When CsRb₂CeCl₆ (space group P2₁/c) is calculated with r²SCAN+U, the magnitude of CQ(Rb) is 9.09 MHz and the position of the highest-frequency peak in the rubidium NQR spectrum is 4.80 MHz.

We ran r²SCAN+rVV10 on C₈H₁₂N₂NiO₄S (space group Pmc2₁) and found that its hull distance is 154 meV/atom, its cohesive energy is 4.66 eV atom⁻¹ and its mass density is 1.99 g/cm^3.

We ran r²SCAN+rVV10 on C₁₁H₁₅NO₂ (space group P2₁) and found that its band-gap shift per unit pressure is -39.4 meV/GPa, its theoretical change in band gap per unit volumetric strain is 0.54 eV, its theoretical derivative of the smallest direct gap with respect to ln V is 0.54 eV and its bulk modulus B is 13.8 GPa.

We ran r2SCAN on Ba₃Si₅ (space group Cmcm) and found that its Ba 5p PDOS per atom integrated over occupied states is 6.0, its EF-referenced center of mass of the occupied Ba 5p partial DOS is -13.92 eV, its Si 3p PDOS per atom integrated over occupied states is 3.2 and its EF-referenced center of mass of the occupied Si 3p partial DOS is -3.09 eV.